With PBEsol ΔSCF on r2SCAN+rVV10 geometries, we obtain for a surface Mo atom (bonded to 2 H and 10 Mo; 0.1 Å above the adsorbate-free surface's top heavy atom) beside reacted SiH3(NMe2) (split into C2H6NSi (on Mo) and 3 × H (on Mo)) on clean (110) surface of molybdenum (surface coverage 0.89 nm⁻²) (remark: its lab check passed, but had no case like this; other products may be lower) a core-level Mo 3d5/2 binding energy (from the Fermi level, calibrated to one measured line) of 227.84 eV and a core-level Mo 3d5/2 binding-energy shift (relative to the substrate's own line) of -0.05 eV.
Calculations on a Mo atom (in Cl2MoO2; bonded to 2 O and 2 Cl, and to 2 O of the surface) of reacted MoO2Cl2 (split into Cl2MoO (on O) and O (on Si)) on Si(111) slab with every first-layer Si terminated by a single OH (surface coverage 0.87 nm⁻²) with PBEsol ΔSCF on r2SCAN+rVV10 geometries (remark: its lab check passed, but had no case like this; an idealized termination; its calibration, in a metal, may not carry over; other products may be lower; less sure, as electrons probably drifted into a level that the hole pulls down; less sure for a transition metal in a compound) yield a core-level Mo 3d5/2 binding energy (from the vacuum level of the adsorbate-free surface, calibrated to one measured line) of 234.21 eV.